r2SCAN predicts that Sr5Al2Si7 (C2/m) (remark: metallic, and in good metals electrons carry most of the heat) has a bulk-to-shear modulus ratio of 1.47, a longitudinal sound velocity of 5.37 km/s, a transverse sound velocity of 3.21 km/s, a mean sound velocity v_m of 3.55 km/s, a T_D of 362 K and a minimum phonon thermal conductivity of 0.77 W m⁻¹ K⁻¹.

HSE06 predicts that MnPd2Te6 (No. 12) has a calculated energy band gap of 0.00 eV.

r2SCAN predicts that HfPd3Zn2 (No. 164) has a resistivity × MFP, worst axis of 18.2 ×10⁻¹⁶ Ω m².

r2SCAN shifted to the HSE06 gap predicts that α-CdSO4 (No. 31) has an index of refraction for a-polarized light (589 nm) of 1.72, a refractive index at 589 nm for light polarized along b of 1.72 and a refractive index at 589 nm for light polarized along c of 1.73.

r2SCAN+rVV10 predicts that Sn5PSe4 (I4/mmm) has an Im ε_inter at ħω = 3 eV of 18 and an Im ε_inter at ħω = 5 eV of 4.4.

r2SCAN gives NaAuGe (No. 44) a small-sphere absorption in water over the 400–700 nm range of 15 μm²/μm³ and a small-sphere absorption in water over the 700–1350 nm range of 7.5 μm²/μm³.

r2SCAN+rVV10 predicts that Sn3Se4 (No. 12) has an Im ε_inter at ħω = 3 eV of 14 and an Im ε_inter at ħω = 5 eV of 9.4.

r2SCAN gives Sc5Ni2In4 (Pbam) a number of electrons in occupied 3d states per Sc atom of 1.9, an occupied Sc 3d band center relative to the Fermi level of -1.78 eV, a number of electrons in occupied 3d states per Ni atom of 8.9, an occupied Ni 3d band center relative to the Fermi level of -2.11 eV, a number of electrons in occupied 5s states per In atom of 1.2 and an occupied In 5s band center relative to the Fermi level of -6.04 eV.

r2SCAN+U+rVV10 gives MnAlCl5 (No. 15) an average manganese spin moment with its induced spin polarisation included of 5 μB.

r2SCAN gives Ni9Al2As (P4/mmm) a magnetic moment of 0.00 μB/atom.

HSE06 gives TlInMo2O8 (Pnma) a calculated E_g (direct) of 5.01 eV, a calculated E_g (with SOC) of 4.88 eV and a calculated minimum direct band gap with spin-orbit coupling of 5.00 eV.

r2SCAN gives Sr2Pt3Ge (No. 166) an Im ε_inter at ħω = 0.5 eV of 76, an Im ε_inter at ħω = 0.75 eV of 50, an Im ε_inter at ħω = 1 eV of 34, an Im ε_inter at ħω = 1.25 eV of 26, an Im ε_inter at ħω = 1.5 eV of 16 and an Im ε_inter at ħω = 2 eV of 13.

r2SCAN+rVV10 gives C20H23N3O6S2 (P1) an electron effective mass at 2° from the a axis of 8.6 mₑ and an effective electron mass along a direction 4° from [010] of 20 mₑ.

r2SCAN predicts that the 119Sn Mössbauer spectrum of Zr3SnB (No. 63) has a Sn Mössbauer isomer shift with respect to CaSnO3 or SnO2 of 1.78 mm/s, a Sn quadrupole splitting of -1.43 mm/s, a V_zz(Sn) of 16.2 ×10²¹ V/m² and a quadrupole asymmetry parameter for tin of 0.62.

r2SCAN predicts that Sr2Ag3InGe4 (No. 115) has a number of electrons in occupied 4s states per Ge atom of 1.6, an occupied Ge 4s band center relative to the Fermi level of -8.33 eV, a number of electrons in occupied 4p states per Ge atom of 3.3 and an occupied Ge 4p band center relative to the Fermi level of -2.67 eV.

r2SCAN predicts that PdTe (No. 160) has an Im ε_inter at ħω = 0.5 eV of 59, an Im ε_inter at ħω = 0.75 eV of 36, an Im ε_inter at ħω = 1 eV of 33, an Im ε_inter at ħω = 1.25 eV of 29, an Im ε_inter at ħω = 1.5 eV of 28 and an Im ε_inter at ħω = 2 eV of 20.

r2SCAN+rVV10 predicts that RaAcAgS3 (No. 12) has an atomic volume of 28.6 Å3/atom.

r2SCAN+rVV10 shifted to the HSE06 gap gives Cs3H2I3 (No. 2) a photon energy at which the direct absorption coefficient reaches 1 μm⁻¹ of 5.07 eV, a calculated offset of the absorption onset above the band gap of 0.18 eV, a photon energy at which the direct absorption coefficient reaches 10 μm⁻¹ of 5.52 eV, an α_direct at λ = 589 nm of 0.00 per μm and an ideal solar cell efficiency η (thickness L = 0.5 μm, direct absorption) of 0.0 %.

HSE06 gives Tm2Cu(SO4)2(TeO3)2 (P-1) (remark: 4f moments left out) a max abs(m) in Cu atomic spheres of 0.76 μB.

HSE06 predicts that Rb2CaZrSe4 (No. 10) has a calculated E_g (direct) of 1.55 eV and a calculated E_g (with SOC) of 1.49 eV.

r2SCAN+rVV10 predicts that BaLuAgSe2S (No. 63) has a minimum Ag–S interatomic distance of 2.52 angstrom, a minimum Ag–Se interatomic distance of 2.59 angstrom, a minimum Lu–S interatomic distance of 2.77 angstrom and a minimum Ba–S interatomic distance of 3.15 angstrom.

r2SCAN gives Y3Mg2Pd2 (No. 65) a K_0 of 58 GPa.

r2SCAN gives Tm5Pt4 (No. 62) a DOS at E_F of 0.60 per eV per atom.

r2SCAN+U shifted to the HSE06 gap gives Ba3Fe2WO9 (No. 186) a photon energy at which the direct absorption coefficient reaches 1 μm⁻¹ of 3.72 eV, a calculated offset of the absorption onset above the band gap of 0.14 eV, a photon energy at which the direct absorption coefficient reaches 10 μm⁻¹ of 4.25 eV, an α_direct at λ = 589 nm of 0.00 per μm and an ideal solar cell efficiency η (thickness L = 0.5 μm, direct absorption) of 0.6 %.

r2SCAN predicts that Sc6NiSb2 (No. 189) has an Im ε_inter at ħω = 3 eV of 11 and an Im ε_inter at ħω = 5 eV of 7.8.

r2SCAN predicts that Pt2HfGa (No. 225) has a number of electrons in occupied 5d states per Pt atom of 8.9, an occupied Pt 5d band center relative to the Fermi level of -3.98 eV, a number of electrons in occupied 5d states per Hf atom of 2.9, an occupied Hf 5d band center relative to the Fermi level of -3.86 eV, a number of electrons in occupied 4s states per Ga atom of 1.2 and an occupied Ga 4s band center relative to the Fermi level of -7.53 eV.

r2SCAN predicts that Mn2RuIr (No. 123) has a ΔH_f of -0.30 eV per atom.

r2SCAN+rVV10 gives SrPd2Bi (No. 59) an atomic volume of 23.9 Å3/atom.

r2SCAN predicts that Mg4Rh3Au (No. 166) has a N(E_F) including spin-orbit coupling of 0.37 per eV per atom.

r2SCAN predicts that HfNb2Si2 (No. 127) has a ΔH_f of -0.80 eV per atom.

r2SCAN gives Zr2AuZn (No. 123) a rigidity modulus of 34.1 GPa, a Young's modulus of elasticity of 93.5 GPa, a Poisson ratio of 0.37, a volumetric mass density of 9.74 g/cc, a bulk modulus of 120 GPa and a universal anisotropy factor A_U of 2.6.

r2SCAN gives La6RuIr2Pt (No. 146) a mean net atomic charge of La from Bader analysis of 1.22 e, a mean net atomic charge of Ru from Bader analysis of -1.75 e, a mean net atomic charge of Ir from Bader analysis of -1.93 e and a mean net atomic charge of Pt from Bader analysis of -1.72 e.